First-principles data

Crystal; Case; Theory; Remark; Mean internuclear distance r of the bonds taking part in the stretch [Å]; Bond-parallel Cartesian force constant k_∥ between the two bonded atoms [eV/Å²]; Contribution of the assigned motion to the band [%]
OH-terminated amorphous SiO2 (4.1 OH nm⁻²); "band of the Si-C stretch of CH2 bonded to C and Si (mixed with the skeletal bend at Si bonded to C, two Cl and O; one mode per cell) at the reacting site after the step O-H* + Si(nPr)Cl3 → O-Si(nPr)Cl2* + HCl, 1.5 nm² cell"; r2SCAN+rVV10; "one small patch, and a learned potential made the glass; the product may have lower forms"; 1.839; 15.9; 33